Crystal	Case	Theory	Remark	Result
Mo at the Σ3(111)[11̄0] coherent twin boundary in fcc Cu	occupying Cu lattice sites, 1.51 solutes per nm²	PBEsol + Landauer transport	the same calculation in r2SCAN missed its lab check on pure metals' clean boundaries; the solute hardly binds there; the solute's site lies off the boundary plane; may not be converged	solute contribution to the specific grain boundary resistance 0.49 fΩ m²; specific resistance 0.517 fΩ m²; mean electron reflectivity 36.5 %; conductance per area from the Landauer formula 0.7070 ×10¹⁵ S/m²
Al at the (10-12)[1-210] symmetric tilt grain boundary in hcp Ru	substituting for Ru, 5.84 solute atoms per nm²	PBEsol + Landauer transport	the same calculation in r2SCAN missed its lab check on pure metals' clean boundaries; may not be converged	solute contribution to the specific grain boundary resistance 0.169 fΩ m²; specific resistance 0.714 fΩ m²; mean electron reflectivity 55.3 %; conductance per area from the Landauer formula 0.7749 ×10¹⁵ S/m²
Si at the Σ5 (310)[001] symmetric tilt grain boundary in bcc Mo	substituting for Mo, 3.19 solute atoms per nm²	r2SCAN + Landauer transport	this method missed its lab check on pure metals' clean boundaries; the solute changed the boundary's structure	solute contribution to the specific grain boundary resistance 0.327 fΩ m²; specific resistance 0.993 fΩ m²; mean electron reflectivity 54.9 %; conductance per area from the Landauer formula 0.5532 ×10¹⁵ S/m²
interstitial O at the Σ75 (3 4̄ 0)/(2 1̄1 10) 52.2° asymmetric grain boundary in CsCl-type NiAl	site no. 128 of 141 in order of increasing energy from a machine-learning potential, 0.81 solutes per nm²	r2SCAN + Landauer transport	this method missed its lab check on pure metals' clean boundaries; may depend on the cell's size; may not be converged	solute contribution to the specific grain boundary resistance 0.12 fΩ m²; specific resistance 0.842 fΩ m²; average reflection probability R for electrons incident from the (3 4̄ 0) grain 46.2 %; average reflection probability R for electrons incident from the (2 1̄1 10) grain 46.7 %; conductance per area from the Landauer formula 0.5516 ×10¹⁵ S/m²
Zn substituting for Ru at the Σ3 (112)[1-10] symmetric tilt grain boundary in CsCl-type RuAl	2.29 solute atoms per nm²	PBEsol + Landauer transport	the same calculation in r2SCAN missed its lab check on pure metals' clean boundaries; may not be converged	solute contribution to the specific grain boundary resistance 0.416 fΩ m²; specific resistance 1.04 fΩ m²; mean electron reflectivity 58.7 %; conductance per area from the Landauer formula 0.5651 ×10¹⁵ S/m²